gas-phase dissociative electron attachment e⁻ + EtC≡CEt → CH3CH2CCCH2CH2⁻ + H, parent molecule: 3-hexyne by B2GP-PLYP-D3(BJ)//ωB97X-D3(BJ) (remark: not checked against measurements) → thermochemical threshold energy at 0 K 4.16 eV
bixbyite In2O3 [Ia-3], Sn on In's site next to a vacancy of In, charge -1, spin 1/2, on the In site with 6 O at a mean 2.18 Å and the In site with 6 O at a mean 2.19 Å, about C1 symmetry, nucleus: Sn with 6 O at 1.99 to 2.15 Å, part of the defect, 5.36 Å from the atom with the most spin by r2SCAN on HSE06 geometries (remark: this charge is never the stable one) → net spin on the atom (in its Voronoi cell) 0.000 electrons